Computed values

At the DFT-r2SCAN level, an O atom (bonded to 1 Ga and 3 Zn; 2.96 Å from the defect) at an O vacancy with one H 2.1 Å away (charge -1; as H on metal; the missing O was bonded to 1 Ga and 2 Zn; the metals nearest to the vacant site are Ga at 1.4 Å, Zn at 1.7 Å, Zn at 1.7 Å, Zn at 2.9 Å and Ga at 3.2 Å) in amorphous Ga-Zn mixed oxide with a molar Ga-to-Zn ratio of 1:5 (remark: such values missed their lab check; a learned potential made the glass; metals trap two of the electrons, and in HSE06 such forms are almost never as stable as charge +1) shows a quadrupole coupling C_Q of ¹⁷O of 2.72 MHz and a field-gradient asymmetry η of 0.51. At the DFT-r2SCAN level, an O atom (bonded to 2 In and 2 Zn; 3.15 Å from the defect) (the higher in coupling of 2 such) at an O vacancy holding one H (charge -1; as H on metal; the missing O was bonded to 2 In and 1 Zn; nearest metals Zn at 1.9 Å, In at 2.1 Å, In at 2.2 Å, Zn at 2.6 Å and Zn at 2.9 Å) in amorphous In-Zn mixed oxide with a molar In-to-Zn ratio of 1:3 (remark: such values missed their lab check; a learned potential made the glass; it may ionize in a larger cell; metals trap two of the electrons, and in HSE06 such forms are almost never as stable as charge +1) shows a quadrupole coupling C_Q of ¹⁷O of 3.72 MHz and a field-gradient asymmetry η of 0.25. According to LAK on r²SCAN geometries, an O atom (bonded to 2 In and 2 Zn; 2.62 Å from the defect) at an O vacancy with one H 3.5 Å away (charge -1; as H on metal; the missing O was bonded to 3 In and 1 Zn; the metals nearest to the vacant site are In at 1.9 Å, In at 2.2 Å, In at 2.2 Å, In at 2.4 Å and Zn at 2.9 Å) in a-InGaZnO (In:Ga:Zn = 4:2:3) (remark: such values missed their lab check; a learned potential made the glass; it may ionize in a larger cell; metals trap two of the electrons, and in HSE06 such forms are almost never as stable as charge +1) has a quadrupole coupling C_Q of ¹⁷O of 2.69 MHz. At the LAK on r²SCAN geometries level, an O atom (bonded to 3 In; 3.75 Å from the defect) at an O vacancy (charge +2; the missing O was bonded to 3 In and 1 Ga; nearest metals Ga at 2.0 Å, In at 2.3 Å, In at 2.7 Å, In at 2.8 Å and In at 3.1 Å) in amorphous In-Ga oxide (In:Ga = 3:1) (remark: such values missed their lab check; a learned potential made the glass) shows a quadrupole coupling C_Q of ¹⁷O of 3.88 MHz. According to DFT-r2SCAN, an O atom (bonded to 3 In; 2.66 Å from the defect) at interstitial H (charge +1; as a hydroxyl; nearest metals Zn at 2.5 Å, In at 2.6 Å, In at 2.6 Å, In at 3.0 Å and Zn at 3.2 Å) in amorphous In-Zn oxide (In:Zn = 5:1) (remark: such values missed their lab check; a learned potential made the glass) has a quadrupole coupling C_Q of ¹⁷O of 5.14 MHz and a field-gradient asymmetry η of 0.70. At the HSE06 on r²SCAN geometries level, an O atom (bonded to 2 Ga and 1 Zn; 2.88 Å from the defect) at an O vacancy holding one H (charge +1; as H on metal; the missing O was bonded to 2 Ga and 1 Zn; nearest metals Ga at 1.8 Å, Zn at 2.2 Å, Ga at 2.9 Å, Zn at 3.1 Å and Zn at 3.2 Å) in amorphous In-Ga-Zn oxide (In:Ga:Zn = 1:1:2) (remark: such values missed their lab check; a learned potential made the glass; includes a lasting rearrangement of the glass) shows a quadrupole coupling C_Q of ¹⁷O of 5.55 MHz. At the DFT-r2SCAN level, an O atom (bonded to 3 Ga; 3.36 Å from the defect) at interstitial H (charge +1; as a hydroxyl; nearest metals Ga at 2.3 Å, Ga at 2.5 Å, Ga at 2.5 Å, Ga at 2.9 Å and Zn at 3.0 Å) in a-InGaZnO (In:Ga:Zn = 2:3:1) (remark: such values missed their lab check; a learned potential made the glass; includes a lasting rearrangement of the glass) shows a quadrupole coupling C_Q of ¹⁷O of 4.27 MHz and a field-gradient asymmetry η of 0.72. According to LAK on r²SCAN geometries, an O atom (bonded to 3 In at 2.10 to 2.19 Å) in amorphous In-Zn mixed oxide with a molar In-to-Zn ratio of 1:2 (pristine, quenched model 6) (remark: such values missed their lab check; a learned potential made the glass) has a quadrupole coupling C_Q of ¹⁷O of 3.24 MHz. At the r²SCAN with semicore states level, an O atom (bonded to 2 In, 1 Ga and 1 Zn at 1.97 to 2.12 Å) in a-InGaZnO4 cooled at a rate of 3 × 10¹² K/s (pristine, quenched model 6) (remark: such values missed their lab check; a learned potential made the glass) shows a quadrupole coupling C_Q of ¹⁷O of -1.83 MHz. At the DFT-r2SCAN level, an O atom (bonded to 1 In and 2 Ga; 3.98 Å from the defect) at an O vacancy holding one H (charge -1; as H on metal; the missing O was bonded to 1 In and 3 Ga; nearest metals Ga at 1.8 Å, Ga at 2.0 Å, In at 2.5 Å, Ga at 2.5 Å and Ga at 3.1 Å) in a-InGaZnO (In:Ga:Zn = 1:4:1) (remark: such values missed their lab check; a learned potential made the glass; metals trap two of the electrons, and in HSE06 such forms are almost never as stable as charge +1) shows a quadrupole coupling C_Q of ¹⁷O of 5.05 MHz and a field-gradient asymmetry η of 0.26. According to HSE06 on r²SCAN geometries, an O atom (bonded to 1 In and 3 Ga; 3.09 Å from the defect) at an O vacancy (charge +2; the missing O was bonded to 2 In and 1 Ga; nearest metals Ga at 2.0 Å, In at 2.1 Å, In at 2.5 Å, In at 3.0 Å and In at 3.2 Å) in amorphous In-Ga oxide (In:Ga = 1:2) (remark: such values missed their lab check; a learned potential made the glass) has a quadrupole coupling C_Q of ¹⁷O of -3.36 MHz. According to LAK on r²SCAN geometries, an O atom (bonded to 1 Ga and 2 Zn; 3.71 Å from the defect) at interstitial H (charge +1; as a hydroxyl; nearest metals Ga at 2.3 Å, Zn at 2.5 Å, Zn at 2.5 Å, Ga at 2.9 Å and Ga at 3.1 Å) in amorphous Ga-Zn mixed oxide with a molar Ga-to-Zn ratio of 2:1 (remark: such values missed their lab check; a learned potential made the glass) has a quadrupole coupling C_Q of ¹⁷O of 4.14 MHz. According to DFT-r2SCAN, an O atom (bonded to 1 Ga and 3 Zn; to 1 Ga and 2 Zn without the defect; 2.71 Å from the defect) at interstitial H (charge +1; as a hydroxyl; nearest metals Ga at 2.3 Å, Zn at 2.4 Å, Zn at 2.5 Å, Ga at 2.7 Å and Ga at 2.8 Å) in amorphous Ga-Zn mixed oxide with a molar Ga-to-Zn ratio of 1:1 (remark: such values missed their lab check; a learned potential made the glass) has a quadrupole coupling C_Q of ¹⁷O of -3.74 MHz and a field-gradient asymmetry η of 0.83. According to HSE06 on r²SCAN geometries, an O atom (bonded to 1 In, 1 Ga and 2 Zn; 2.97 Å from the defect) at an O vacancy holding one H (charge +1; as H on metal; the missing O was bonded to 2 In and 2 Zn; nearest metals Zn at 2.0 Å, In at 2.1 Å, In at 2.4 Å, Zn at 2.5 Å and Zn at 3.5 Å) in a-InGaZnO (In:Ga:Zn = 2:1:3) (remark: such values missed their lab check; a learned potential made the glass; the sign means little, as η is near 1) has a quadrupole coupling C_Q of ¹⁷O of -2.79 MHz. At the LAK on r²SCAN geometries level, an O atom (bonded to 2 In and 2 Zn; 3.07 Å from the defect) at an O vacancy holding two H (charge 0; as two H on metals; the missing O was bonded to 4 Zn; nearest metals Zn at 1.9 Å, Zn at 1.9 Å, Zn at 1.9 Å, Zn at 2.2 Å and Ga at 3.5 Å) in a-InGaZnO (In:Ga:Zn = 5:1:6) (remark: such values missed their lab check; a learned potential made the glass) shows a quadrupole coupling C_Q of ¹⁷O of -1.46 MHz. At the DFT-r2SCAN level, an O atom (bonded to 2 Ga and 1 Zn; 2.63 Å from the defect) at an O vacancy (charge 0; the missing O was bonded to 2 Ga and 1 Zn; nearest metals Ga at 1.5 Å, Ga at 1.6 Å, Zn at 2.4 Å, Ga at 3.3 Å and Zn at 3.5 Å) in a-InGaZnO (In:Ga:Zn = 1:3:6) (remark: such values missed their lab check; a learned potential made the glass) shows a quadrupole coupling C_Q of ¹⁷O of 5.37 MHz and a field-gradient asymmetry η of 0.48. At the DFT-r2SCAN level, an O atom (bonded to 1 Ga and 2 Zn; 3.15 Å from the defect) at interstitial H (charge -1; as a hydroxyl; nearest metals Ga at 2.5 Å, Zn at 2.6 Å, Zn at 2.7 Å, Zn at 2.8 Å and Ga at 2.8 Å) in amorphous Ga-Zn mixed oxide with a molar Ga-to-Zn ratio of 1:2 (remark: such values missed their lab check; a learned potential made the glass; metals trap two of the electrons, and in HSE06 such forms are almost never as stable as charge +1) shows a quadrupole coupling C_Q of ¹⁷O of 4.30 MHz and a field-gradient asymmetry η of 0.61. At the DFT-r2SCAN level, an O atom (bonded to 1 In, 1 Ga and 2 Zn; 3.70 Å from the defect) at an O vacancy with one H 2.9 Å away (charge -1; as H on metal; the missing O was bonded to 2 Ga and 1 Zn; the metals nearest to the vacant site are In at 2.1 Å, In at 2.1 Å, Zn at 2.2 Å, Zn at 3.3 Å and Ga at 3.4 Å) in a-InGaZnO (In:Ga:Zn = 2:1:2) (remark: such values missed their lab check; a learned potential made the glass; it may ionize in a larger cell; metals trap two of the electrons, and in HSE06 such forms are almost never as stable as charge +1; includes a lasting rearrangement of the glass) shows a quadrupole coupling C_Q of ¹⁷O of -2.14 MHz and a field-gradient asymmetry η of 0.34. At the LAK on r²SCAN geometries level, an O atom (bonded to 1 In, 1 Ga and 1 Zn; 3.44 Å from the defect) at interstitial H (charge -1; as a hydroxyl; nearest metals Zn at 2.3 Å, Zn at 2.4 Å, Ga at 2.6 Å, In at 2.6 Å and In at 3.0 Å) in a-InGaZnO (In:Ga:Zn = 1:3:2) (remark: such values missed their lab check; a learned potential made the glass; metals trap two of the electrons, and in HSE06 such forms are almost never as stable as charge +1) shows a quadrupole coupling C_Q of ¹⁷O of 4.59 MHz. At the r²SCAN with semicore states level, an O atom (bonded to 3 In and 1 Zn at 2.09 to 2.22 Å) in amorphous In-Zn oxide (In:Zn = 1:1) (defect-free, quenched sample 6) (remark: such values missed their lab check; a learned potential made the glass) shows a quadrupole coupling C_Q of ¹⁷O of -3.08 MHz. According to r²SCAN with semicore states, an O atom (bonded to 3 Ga at 1.85 to 2.03 Å) in amorphous Ga2O3 (defect-free, quenched sample 6) (remark: such values missed their lab check; a learned potential made the glass) has a quadrupole coupling C_Q of ¹⁷O of 3.86 MHz. According to DFT-r2SCAN, an O atom (bonded to 1 In and 3 Zn; 3.26 Å from the defect) at an O vacancy (charge 0; the missing O was bonded to 4 Zn; nearest metals Zn at 1.6 Å, Zn at 1.7 Å, Zn at 1.8 Å, Zn at 2.5 Å and In at 3.0 Å) in amorphous In-Zn mixed oxide with a molar In-to-Zn ratio of 1:5 (remark: such values missed their lab check; a learned potential made the glass; it may ionize in a larger cell; the sign means little, as η is near 1) has a quadrupole coupling C_Q of ¹⁷O of -2.19 MHz and a field-gradient asymmetry η of 0.98. According to LAK on r²SCAN geometries, an O atom (bonded to 3 In at 2.06 to 2.28 Å) in amorphous In-Ga mixed oxide with a molar In-to-Ga ratio of 2:1 (pristine, quenched model 3) (remark: such values missed their lab check; a learned potential made the glass) has a quadrupole coupling C_Q of ¹⁷O of 5.98 MHz. At the DFT-r2SCAN level, an O atom (bonded to 3 In; 3.60 Å from the defect) at an O vacancy (charge 0; the missing O was bonded to 2 In, 1 Ga and 1 Zn; nearest metals In at 1.7 Å, In at 1.9 Å, Zn at 2.6 Å, Ga at 3.2 Å and Ga at 3.3 Å) in a-InGaZnO (In:Ga:Zn = 5:1:3) (remark: such values missed their lab check; a learned potential made the glass) shows a quadrupole coupling C_Q of ¹⁷O of 5.12 MHz and a field-gradient asymmetry η of 0.28.